DFT results

| Formula | Space group | Method | Result |
|---|---|---|---|
| Ag3IrF6 | P21/c | r²SCAN shifted to the HSE06 gap | refractive index at long wavelengths 1.80; electronic permittivity 3.25; refractive index at 589 nm 1.87; birefringence at long wavelengths 0.015; birefringence at 589 nm 0.044; onset of direct absorption at 1 per μm 2.63 eV |
| Cs2TiS3 | Cmcm | r²SCAN+rVV10 | hole mass (along c) 0.31 m_e; hole mass (along b) 8.2 m_e |
| Pd7InSi2 | I4/mmm | r2SCAN | states at the Fermi level per eV per atom of its element (Pd 4d) 0.17; states at the Fermi level per eV per atom of its element (In 5s) 0.076; states at the Fermi level per eV per atom of its element (In 5p) 0.34; states at the Fermi level per eV per atom of its element (Si 3p) 0.35 |
| SrMg11Ni | C2/m | r2SCAN | states at the Fermi level per eV per atom of its element (Sr 4d) 1.56; states at the Fermi level per eV per atom of its element (Ni 3d) 0.78 |
| KRuCl6 | R-3 | r²SCAN+rVV10 shifted to the HSE06 gap | refractive index at 589 nm (across c) 2.75; refractive index at 589 nm (along c) 2.97 |
| Zn3PBr2F | Pm | r²SCAN+rVV10 | electron density of states mass 0.27 m_e; effective density of conduction states at 300 K 3.6e+18 per cm³; distance to the next conduction band 1.11 eV; hole mass 0.47 m_e; hole density of states mass 0.96 m_e; effective density of valence states at 300 K 2.4e+19 per cm³ |
| Hf2ZnSb3 | P-4m2 | r2SCAN | electrons per atom (filled shells, Hf 5d) 3.3; band centre from the Fermi level (filled shells, Hf 5d) -2.27 eV; electrons per atom (filled shells, Zn 3d) 9.9; band centre from the Fermi level (filled shells, Zn 3d) -7.44 eV; electrons per atom (filled shells, Sb 5s) 1.6; band centre from the Fermi level (filled shells, Sb 5s) -9.51 eV |
| La2Ir3PtAl4 | P-4m2 | r2SCAN | formation energy -1.01 eV per atom |
| C10H12MnN2O6 | C2/c | r²SCAN+rVV10 | largest spin moment within a sphere 4.23 μB |
| Sc2SbSe | Pnma | r2SCAN | states at the Fermi level per eV per atom of its element (Sc 3d) 0.76; states at the Fermi level per eV per atom of its element (Sb 5s) 0.002; states at the Fermi level per eV per atom of its element (Sb 5p) 0.054; states at the Fermi level per eV per atom of its element (Se 4p) 0.039 |
| Ba2In4Ga3Al | P-4m2 | r2SCAN | electrons per atom (filled shells, Ga 4s) 1.2; band centre from the Fermi level (filled shells, Ga 4s) -6.39 eV; electrons per atom (filled shells, Ga 4p) 2.4; band centre from the Fermi level (filled shells, Ga 4p) -2.93 eV; electrons per atom (filled shells, Al 3p) 2.1; band centre from the Fermi level (filled shells, Al 3p) -3.07 eV |
| TlTmGeCl6 | P312 | r²SCAN+rVV10 | volume 30.0 Å³ per atom |
| Ca2RhGe2 | C2/m | r2SCAN | mean Bader basin volume (Ca) 14.4 Å³; mean Bader basin volume (Rh) 23.8 Å³; mean Bader basin volume (Ge) 27.4 Å³ |
| YSc5Rh4 | P4/mmm | r2SCAN | width of hyperbolic range 0.00 eV; mean interband ε2 from 800 to 2500 nm 43 |
| CaNi2Sn2 | I4/mmm | r2SCAN | absorption of a small sphere in water (400 to 700 nm) 21 μm²/μm³; absorption of a small sphere in water (700 to 1350 nm) 11 μm²/μm³ |
| MnFe2(PO4)2·2H2O | P-1 | r²SCAN+U shifted to the HSE06 gap | refractive index at long wavelengths 1.73; electronic permittivity 2.99; refractive index at 589 nm 1.75; birefringence at long wavelengths 0.026; birefringence at 589 nm 0.026; Abbe number 56 |
| WFe4Zn | F-43m | r2SCAN | calculated band gap 0.00 eV |
| SrSF | Cmce | r2SCAN | hole mass (along c) 0.53 m_e; hole mass (along b) 0.53 m_e |
| Ag3Zn4Al4 | P-1 | r2SCAN | states at the Fermi level per eV per atom of its element (Ag 4d) 0.062; states at the Fermi level per eV per atom of its element (Zn 3d) 0.010; states at the Fermi level per eV per atom of its element (Al 3p) 0.30 |
| YPd6Cu5 | Cmmm | r2SCAN | electrons per atom (filled shells, Y 4d) 2.1; band centre from the Fermi level (filled shells, Y 4d) -3.02 eV; electrons per atom (filled shells, Pd 4d) 9.4; band centre from the Fermi level (filled shells, Pd 4d) -2.76 eV; electrons per atom (filled shells, Cu 3d) 9.8; band centre from the Fermi level (filled shells, Cu 3d) -2.21 eV |
| BiAlS | C2/m | r²SCAN+rVV10 | bulk over shear modulus 2.39; longitudinal sound speed 2.57 km/s; transverse sound speed 1.33 km/s; mean sound speed 1.49 km/s; Debye temperature 146 K; minimum lattice thermal conductivity 0.32 W/(m K) |
| Zr2As | I4/mmm | r2SCAN | plasma frequency 3.87 eV; rms Fermi velocity 4.29 ×10⁵ m/s; resistivity times mean free path 15.5 ×10⁻¹⁶ Ω m²; lowest plasma frequency 2.81 eV; highest plasma frequency 4.31 eV; resistivity times mean free path along best axis 13.0 ×10⁻¹⁶ Ω m² |
| HfPd7Ga2 | I4/mmm | r2SCAN | states at the Fermi level per eV per atom of its element (Hf 5d) 0.41; states at the Fermi level per eV per atom of its element (Pd 4d) 0.18; states at the Fermi level per eV per atom of its element (Ga 4s) 0.18; states at the Fermi level per eV per atom of its element (Ga 4p) 0.29 |
| BaPt2ZnIn | I-4m2 | r2SCAN | formation energy -0.73 eV per atom |